{"compound": "Ag₂K₃O₂Rb₃", "space_group": "P4mm", "method": "MACE-MPA-0 (machine-learned potential)", "lowest optical phonon at the zone centre (negative if imaginary) [cm⁻¹]": 34.74}